First-principles data

[GGA-PBEsol] Mg2Co3Ga (No. 166), +1% biaxial strain in the (0001) plane: theoretical band gap = 0.00 eV
[QSGW] Be4SO7 (No. 216): theoretical band gap = 4.54 eV
[HSE] Mg2ZnO3 (I4/mmm), -0.8% uniaxial strain along [001]: theoretical band gap = 4.34 eV
[DD-r2SCANH] B2PAs (P-4m2), +0.75% biaxial strain in the (100) plane: theoretical band gap = 1.80 eV
[LAK] gamma′-tetracobalt nitride: theoretical band gap = 0.00 eV
[HSE] Au2Ga2S3Se (C2), on the lattice of Ag2Ga2S3Se: theoretical band gap = 2.08 eV
[HSE] Zn2Cd2Se3Te (No. 6): theoretical band gap = 1.12 eV
[HSE] Hg2Ge2P3As (C2): theoretical band gap = 0.56 eV
[HSE] Cu2CrScO4 (No. 12): theoretical band gap = 3.41 eV
[LAK] RhSn2 (No. 225): theoretical band gap = 0.00 eV; vs experiment: RhSn2 (C16, I4/mcm): band gap 0 eV (a metal, no gap)
[LAK] Ti4NiCu (P4/mmm): theoretical band gap = 0.00 eV
[HSE] Si6CSn2Ge3 (No. 5), -1.6% biaxial strain in the (001) plane: theoretical band gap = 0.47 eV
[revTPSS] Ca3SeC3 (No. 187): theoretical band gap = 1.15 eV
[DD-RSH-CAM] Sc4Se3SCl4 (No. 42), +2% biaxial strain in the (001) plane, other dimensions held: theoretical band gap = 3.30 eV
[HSE] RbCdInBr6 (No. 149): theoretical band gap = 3.86 eV
[HSE] CsRbLi2Se2 (No. 99): theoretical band gap = 3.20 eV
[r²SCAN] In3Ga5Sb8 (I-4m2): theoretical band gap = 0.00 eV
[HSE] ceria (CeO2) (No. 225): theoretical band gap = 3.63 eV; vs experiment: band gap 3.15 eV
[optB88-vdW] In2Ga3P4Sb (No. 160), +0.8% biaxial strain in the (0001) plane: theoretical band gap = 0.00 eV
[HSE] Be2C3 (No. 58), +3.6% uniaxial strain along [010], other dimensions held: theoretical band gap = 1.65 eV
[mBEEF] LiLu2O3H (No. 71), on the lattice of LiLa2O3H: theoretical band gap = 2.24 eV
[vdW-DF2] Mg2Al2Te4Se (No. 164), +1% uniaxial strain along [1-100], other dimensions held: theoretical band gap = 0.50 eV
[DD-r2SCANH] MgHgSe2 (No. 122): theoretical band gap = 2.00 eV
[MS-PBEl] Mn3W3Si2 (No. 155): theoretical band gap = 0.00 eV